Compound, Space group, System, Functional, Strong-absorption onset (α = 10 μm⁻¹) [eV], Reflectance R at λ = 589 nm [%], Real part of the complex refractive index at 589 nm, Extinction coefficient at 589 nm, Real part of the complex refractive index at 193 nm, Extinction coefficient at 193 nm
monoclinic AuCl3, P21/c, +4.5% shear strain between [001] and [010], OFR2, 1.689, 27.77, 2.416, 1.308, 1.794, 0.317